At the PET-MAD level, ScTiB4 (P6/mmm) (temperature: 1600) shows a thermal expansion anisotropy (α_max − α_min along the cell axes) from 300 K to 1600 K in MD with a universal potential of 3.4 ppm/K.
According to PET-MAD, Hf4N3 (No. 166) (temperature: 1600) has a thermal expansion anisotropy (α_max − α_min along the cell axes) from 300 K to 1600 K in MD with a universal potential of 0.9 ppm/K.